Calculated properties

According to r2SCAN, Y2Au2In (P4/mbm) has a shear modulus G of 35 GPa and a Young's modulus E of 92 GPa. According to r2SCAN+rVV10, Y9Sb5O5 (P4/n) has a shear modulus G of 45 GPa and a Young's modulus E of 116 GPa. According to r2SCAN+D4, AuI (P42/ncm) has a shear modulus G of 6 GPa and a Young's modulus E of 16 GPa. At the r2SCAN level, Zr2GeTe (P63/mmc) shows a shear modulus G of 57 GPa and a Young's modulus E of 145 GPa. According to r2SCAN+U, Ruddlesden-Popper Sr2TiO4 (I4/mmm) has a shear modulus G of 82 GPa and a Young's modulus E of 207 GPa. At the r2SCAN level, Ba3Sc2O7 (I4/mmm) shows a shear modulus G of 46 GPa and a Young's modulus E of 121 GPa. According to r2SCAN+rVV10, SrZnBi2 (I4/mmm) has a shear modulus G of 22 GPa and a Young's modulus E of 56 GPa. According to r2SCAN, CoZn3 (P63/mmc) has a shear modulus G of 56 GPa and a Young's modulus E of 146 GPa. At the r2SCAN+U level, Lu24Cu7VO48 (P1) shows a shear modulus G of 73 GPa and a Young's modulus E of 191 GPa. According to r2SCAN, Sc3Zr4N8 (P-1) has a shear modulus G of 144 GPa and a Young's modulus E of 351 GPa. At the r2SCAN level, Mo5AlGe2 (I4/mcm) shows a shear modulus G of 113 GPa and a Young's modulus E of 289 GPa. At the r2SCAN+rVV10 level, Li2Ho2Zn15 (R-3m) shows a shear modulus G of 53 GPa and a Young's modulus E of 133 GPa. According to r2SCAN, ZrMnFe (Cmcm) has a shear modulus G of 66 GPa and a Young's modulus E of 163 GPa. At the r2SCAN level, K2Na2Gd4Nb2O13 (C2/c) shows a shear modulus G of 47 GPa and a Young's modulus E of 122 GPa. According to PBEsol, Ni4Cu5 (I4/mmm) has a shear modulus G of 74 GPa and a Young's modulus E of 196 GPa. According to r2SCAN, TiNb4C4 (I4/m) has a shear modulus G of 153 GPa and a Young's modulus E of 376 GPa. According to r2SCAN, Ba4Ga3Si (Pmm2) has a shear modulus G of 15 GPa and a Young's modulus E of 38 GPa. At the r2SCAN+U+rVV10 level, NiNb2O6 (C2/c) shows a shear modulus G of 26 GPa and a Young's modulus E of 66 GPa. According to r2SCAN+rVV10, CeAgZnAs2 (P3m1) has a shear modulus G of 17 GPa and a Young's modulus E of 47 GPa. At the r2SCAN level, Pr5Pb2Bi2 (Cmce) shows a shear modulus G of 23 GPa and a Young's modulus E of 60 GPa. At the r2SCAN level, Rb2CdSnTe4 (I-42m) shows a shear modulus G of 10 GPa and a Young's modulus E of 26 GPa. According to r2SCAN+rVV10, CaZn2Se3 (Cc) has a shear modulus G of 12 GPa and a Young's modulus E of 32 GPa. At the r2SCAN level, NiAl8Si7O28 (P1) shows a shear modulus G of 80 GPa and a Young's modulus E of 201 GPa. At the r2SCAN+rVV10 level, Ba3Al2O6 (I4/mmm) shows a shear modulus G of 55 GPa and a Young's modulus E of 142 GPa. According to r2SCAN, chalcopyrite AgGaSe2 has a shear modulus G of 17.3 GPa and a Young's modulus E of 47.1 GPa. According to r2SCAN+rVV10, CaSbS2Br (C2/m) has a shear modulus G of 20 GPa and a Young's modulus E of 49 GPa. At the r2SCAN level, LaMn6Sn6 (P6/mmm) shows a shear modulus G of 37 GPa and a Young's modulus E of 92 GPa. At the r2SCAN level, Sr5Mo2N7 (P-1) shows a shear modulus G of 35 GPa and a Young's modulus E of 90 GPa. According to r2SCAN, Pr2GeAs (Cmcm) has a shear modulus G of 44 GPa and a Young's modulus E of 109 GPa. According to PBEsol, CaNbN2 (R-3m) has a shear modulus G of 148 GPa and a Young's modulus E of 359 GPa. According to r2SCAN, LiGeAsTe (Pca21) has a shear modulus G of 13 GPa and a Young's modulus E of 35 GPa. According to r2SCAN, NpTaO4 (P2/c) has a shear modulus G of 67 GPa and a Young's modulus E of 175 GPa.